First-principles data

Q: What does r2SCAN-L give for Co$_2$Ag$_2$Cu$_3$ (space group C2/m, No. 12) (remark: doubtful: it includes the strain energy of another functional's geometry)?
A: The formation enthalpy is 0.25 eV per atom.

Task: estimate the RPA@r2SCAN result for Cr3Si-type Nb$_3$Pt.
Answer: formation enthalpy -0.44 eV per atom

Task: estimate the r2SCAN+D4 result for MgAl$_2$Se$_4$ (space group R-3m, No. 166) (remark: doubtful: it includes the strain energy of another functional's geometry).
Answer: formation enthalpy -1.14 eV per atom

Task: estimate the hybrid DFT (HSE06) result for Ga2AlAsSb2 (space group C222).
Answer: formation enthalpy -0.33 eV per atom

Task: estimate the r2SCAN+SOC result for PtPd5GeSi2 (space group Amm2) (remark: doubtful: it includes the strain energy of another functional's geometry).
Answer: formation enthalpy -0.61 eV per atom

Q: What does hybrid DFT (HSE06) give for HfZr$_2$Ni$_4$Ge$_2$Si$_2$ (space group Immm, No. 71)?
A: The formation enthalpy is -0.87 eV per atom.

Q: What does SevenNet-0 (machine-learned potential) give for HfZrO (space group P3m1)?
A: The formation enthalpy is -1.82 eV per atom.

Task: estimate the MS-B86bl result for ScPt2Zn (space group P63/mmc) (remark: doubtful: it includes the strain energy of another functional's geometry).
Answer: formation enthalpy -0.92 eV per atom

Task: estimate the MACE-MPA-0+D3(BJ) (machine-learned potential) result for YBiO3 (space group R3c).
Answer: formation enthalpy -2.60 eV per atom

Task: estimate the OFR2 result for In$_6$CPN (space group P-1, No. 2) (remark: doubtful: it includes the strain energy of another functional's geometry).
Answer: formation enthalpy 0.25 eV per atom

Q: What does hybrid DFT (HSE06) give for LuPd$_2$Au$_2$ (space group C2/m, No. 12) (remark: doubtful: it includes the strain energy of another functional's geometry)?
A: The formation enthalpy is -0.75 eV per atom.

Task: estimate the DFT (r2SCAN) result for Y$_2$NiSi$_2$ (space group C2/m, No. 12).
Answer: formation enthalpy -0.87 eV per atom

Q: What does DFT-PBEsol give for ordered Cd$_3$SnS$_2$Te$_{0.5}$Se$_{1.5}$ (space group Fmm2, No. 42)?
A: The formation enthalpy is -0.45 eV per atom.

Q: What does PET-OMAD-S (machine-learned potential) give for BaTiBi$_3$ (space group P6$_3$/mmc, No. 194)?
A: The formation enthalpy is -0.46 eV per atom.

Q: What does DFT-PBEsol give for Fe$_2$Al$_3$Si (space group Fd-3m, No. 227)?
A: The formation enthalpy is -0.47 eV per atom.

Task: estimate the PET-OMat-S (machine-learned potential) result for TiCo$_2$Ni$_3$Al$_4$ (space group P4mm, No. 99).
Answer: formation enthalpy -0.58 eV per atom